Calculated properties

According to PBE, hafnium vanadium oxide (HfVO4) (space group P-4m2, #115) has a lowest optical phonon at the zone centre (negative if imaginary) of -156.6 cm⁻¹.
According to MACE-MPA-0 (machine-learned potential), molybdenum chromium nitride (MoCrN) (space group P4/nmm, #129) has a lowest optical phonon at the zone centre (negative if imaginary) of 98.12 cm⁻¹.
At the PBEsol level, a nanosheet of cobalt iodide shows a lowest optical phonon at the zone centre (negative if imaginary) of 74.48 cm⁻¹.
According to PBE+D3(BJ), ScSbSe2Te (space group R3m) has a lowest optical phonon at the zone centre (negative if imaginary) of 51.82 cm⁻¹.
At the PET-OMat-S+D3(BJ) (machine-learned potential) level, Sc2In2GaN5 (space group Cm) shows a lowest optical phonon at the zone centre (negative if imaginary) of 117.9 cm⁻¹.
At the PET-OMat-S (machine-learned potential) level, Co2OS (space group R3m, #160) (remark: doubtful: it relaxed to a cell whose proportions differ from the given one's by over 8%) shows a lowest optical phonon at the zone centre (negative if imaginary) of 125.5 cm⁻¹.
At the RPBE level, AsGaIn2Sb2 (space group P3m1, #156) shows a lowest optical phonon at the zone centre (negative if imaginary) of 35.25 cm⁻¹.
At the PBEsol level, yttrium tantalate (space group P-4m2, #115) shows a lowest optical phonon at the zone centre (negative if imaginary) of -159.1 cm⁻¹.
At the PBE level, PbZnSSe (space group P3m1) shows a lowest optical phonon at the zone centre (negative if imaginary) of 29.02 cm⁻¹.
According to r2SCAN, Li2MgSn (space group P4/mmm) has a lowest optical phonon at the zone centre (negative if imaginary) of 123.7 cm⁻¹.
At the MACE-MPA-0 (machine-learned potential) level, the Ti-Mo-Rh-Co compound TiMoRh3Co3 (space group P-4m2, #115) shows a lowest optical phonon at the zone centre (negative if imaginary) of 131.4 cm⁻¹.
According to PBEsol, cubic Laves phase Pd2Sr (space group Fd-3m, #227) has a lowest optical phonon at the zone centre (negative if imaginary) of 83.26 cm⁻¹.
According to r2SCAN, AlAs2Ga2Sb (space group P3m1, #156) (+1.5% strain applied along the [11-20] axis) has a lowest optical phonon at the zone centre (negative if imaginary) of 49.99 cm⁻¹.
At the vdW-DF-cx level, the Ni-Cu-Zn compound NiCuZn2 (space group Pmmm, #47) (+2.4% (010) biaxial strain) shows a lowest optical phonon at the zone centre (negative if imaginary) of 160.2 cm⁻¹.
According to PBE, lanthanum disilicate (space group Fd-3m, #227) (-1.6% strain applied along the [001] axis) has a lowest optical phonon at the zone centre (negative if imaginary) of 39.21 cm⁻¹.
At the GFN1-xTB (tight binding) level, ordered Sn0.25Si0.75 (space group P-4m2, #115) (-1% (110) biaxial strain) shows a lowest optical phonon at the zone centre (negative if imaginary) of 68.69 cm⁻¹.
At the r2SCAN level, ordered YSc1.5In0.5N3 (space group C2/m, #12) shows a lowest optical phonon at the zone centre (negative if imaginary) of 120.2 cm⁻¹.
At the MACE-MPA-0 (machine-learned potential) level, BaCd2PSb (space group P3m1, #156) shows a lowest optical phonon at the zone centre (negative if imaginary) of 58.49 cm⁻¹.
At the PBEsol level, sodium lanthanum telluride (NaLaTe2) (space group R-3m, #166) shows a lowest optical phonon at the zone centre (negative if imaginary) of 89.57 cm⁻¹, a mean electronic relative permittivity of 7.426, a long-wavelength refractive index (mean over directions) of 2.725 and a birefringence (extraordinary less ordinary index) of -0.335.
At the r2SCAN+rVV10 level, rhombohedral arsenic (+2.4% strain applied along the [1-100] axis) shows a lowest optical phonon at the zone centre (negative if imaginary) of 164.7 cm⁻¹.
According to r2SCAN, the Na-Cu compound NaCu2 (space group Fd-3m, #227) has a lowest optical phonon at the zone centre (negative if imaginary) of 125.5 cm⁻¹.
At the vdW-DF level, ordered Ge0.75Si0.25 (space group P-4m2, #115) shows a lowest optical phonon at the zone centre (negative if imaginary) of 81.41 cm⁻¹.
At the PBEsol+D3(BJ) level, elpasolite Cs2LiLaCl6 (space group Fm-3m) (at 4 GPa) shows a lowest optical phonon at the zone centre (negative if imaginary) of 23.92 cm⁻¹.
According to PBEsol, Pb2HfTiO6 (space group R3m) has a lowest optical phonon at the zone centre (negative if imaginary) of -67.24 cm⁻¹, a mean electronic relative permittivity of 6.896, a long-wavelength refractive index (mean over directions) of 2.626 and a birefringence (extraordinary less ordinary index) of -0.072.